compound, case, functional, remark, result
"H-Si(100) surface (2×1, 1 H on each dimer atom)", "etch step F2(g) → F (on a further Si) + F (on a further Si), with the surface's Si-Si parted (the first reaction of F2 near the C-Si dimer bond of (*Si)2(*SiH)CH; C in place of the reacting Si atom), cell area 1.18 nm²", HSE06-D3(BJ)//r²SCAN+rVV10, "its k-points omit Γ, so the gap may be too wide", "calculated initial thin-slab band gap including surface states 2.08 eV; highest occupied level of the slab relative to the vacuum level before reaction -5.43 eV; position of the slab's lowest empty level prior to reaction, with the vacuum level set to zero -3.35 eV; calculated bandgap of the thin slab with surface states in the adsorbed-product configuration 2.11 eV"
α-cristobalite SiO2(101) surface with 4.9 single silanols/nm², "etch step (*O)2SiF2 + PF5(g) → (*O)SiF3 + *OPF4 (PF5 breaking the Si-O back bond; once the site has reacted with 1 HF), cell area 1.63 nm²", HSE06-D3(BJ)//r²SCAN+rVV10, -, "calculated initial thin-slab band gap including surface states 7.72 eV; highest occupied level of the slab relative to the vacuum level before reaction -9.16 eV; position of the slab's lowest empty level prior to reaction, with the vacuum level set to zero -1.44 eV; calculated Eg of the thin slab at the TS, surface states included 7.73 eV; calculated bandgap of the thin slab with surface states in the adsorbed-product configuration 7.57 eV"
bare AlN(10-10) slab, "etch step *NH + HBr(g) → Br (on 1 Al) + *NH-H (HBr splitting its H-Br bond; once the site has reacted with 1 HBr), cell area 0.93 nm²", HSE06-D3(BJ)//r²SCAN+rVV10, -, "calculated initial thin-slab band gap including surface states 3.73 eV; highest occupied level of the slab relative to the vacuum level before reaction -6.75 eV; position of the slab's lowest empty level prior to reaction, with the vacuum level set to zero -3.02 eV; calculated Eg of the thin slab at the TS, surface states included 3.64 eV; calculated bandgap of the thin slab with surface states in the adsorbed-product configuration 3.99 eV"
clean InP(110), "reaction SiH4(g) → SiH3* + H* (dissociative adsorption; SiH3 goes to the P atom and H to the In atom) at two top atoms that surface each other across a trough (bare In and bare P), 1.47 nm² cell", HSE06-D3(BJ)//r²SCAN+rVV10, "its k-points omit Γ, so the gap may be too wide", calculated band gap of the thin slab before the reaction step (surface states included) 2.37 eV; highest occupied level of the slab relative to the vacuum level before the reaction -5.83 eV; slab ε_LUMO referenced to the vacuum level (before reaction) -3.46 eV; calculated thin-slab Eg at the TS including surface states 2.37 eV; calculated post-reaction bandgap of the thin slab with surface states included and the products still adsorbed 2.33 eV
β-Si3N4(0001) with 6.0 NH2 and 6.0 NH per nm², "etch step (*N)2SnF2 + HF(g) → (*N)SnF3···*NH (HF adding across the Sn-N back bond; once the site has reacted with 1 HF; Sn in place of the reacting Si atom; the site also has a dative bond to *NH2), 1.50 nm² cell", HSE06-D3(BJ)//r²SCAN+rVV10, -, "calculated initial thin-slab band gap including surface states 4.42 eV; highest occupied level of the slab relative to the vacuum level before reaction -5.31 eV; position of the slab's lowest empty level prior to reaction, with the vacuum level set to zero -0.89 eV; calculated Eg of the thin slab at the TS, surface states included 4.58 eV; calculated bandgap of the thin slab with surface states in the adsorbed-product configuration 4.61 eV"
"Ge(100)-(2×1), with one H on each dimer atom", "etch step (*Ge)GeF3 + HF(g) + HF(g) → *GeH + GeF4(g) + HF(g) (HF breaking the last Ge-Ge back bond, with a second HF as the proton's relay; once the site has reacted with 2 HF), 1.28 nm² cell", HSE06-D3(BJ)//r²SCAN+rVV10, "its k-points omit Γ, so the gap may be too wide; may include the relief of strain in an etched pit; other bonds change too", "calculated HOMO–LUMO gap of the thin slab after the step (including surface states, any gaseous product removed) 1.72 eV; top of the slab's occupied states relative to vacuum at the end of the step, with any evolved gas removed -4.98 eV; slab LUMO energy vs. vacuum after reaction, with any gas-phase product removed -3.25 eV"
bare GaN(10-10), "etch step (*N)2(*NCl)GaCl → the surface without it + GaCl(g) (GaCl leaving; once the site has reacted with 1 Cl2), 0.99 nm² cell", HSE06-D3(BJ)//r²SCAN+rVV10, it's only for a move to another site; the saddle may be that of another motion, "calculated Eg of the thin slab at the TS, surface states included 2.51 eV"
otherwise Cl-terminated Si(001)-(2×1), "reaction CH3* + H* → CH4(g) (recombinative desorption) at the two atoms of one dimer (Ge-CH3 and Ge-H), cell area 2.36 nm²", HSE06-D3(BJ)//r²SCAN+rVV10, "its k-points omit Γ, so the gap may be too wide", "calculated band gap of the thin slab before the reaction step (surface states included) 2.29 eV; highest occupied level of the slab relative to the vacuum level before the reaction -6.55 eV; slab ε_LUMO referenced to the vacuum level (before reaction) -4.26 eV; calculated thin-slab Eg at the TS including surface states 2.03 eV; calculated HOMO–LUMO gap of the thin slab after reaction (including surface states, any gaseous by-product removed) 1.65 eV; top of the slab's occupied states referenced to vacuum after the step once any gaseous product has left -6.52 eV"
"hydroxylated α-Al2O3(0001), with 5.1 terminal OH and 5.1 bridging OH per nm²", "reaction O-H* + HfCl4 → O-HfCl3* + HCl (first ligand exchange), cell area 1.37 nm²", HSE06-D3(BJ)//r²SCAN+rVV10, -, "calculated band gap of the thin slab before the reaction step (surface states included) 6.73 eV; highest occupied level of the slab relative to the vacuum level before the reaction -8.36 eV; slab ε_LUMO referenced to the vacuum level (before reaction) -1.63 eV; calculated thin-slab Eg at the TS including surface states 5.36 eV; calculated HOMO–LUMO gap of the thin slab after reaction (including surface states, any gaseous by-product removed) 5.81 eV; top of the slab's occupied states referenced to vacuum after the step once any gaseous product has left -8.07 eV"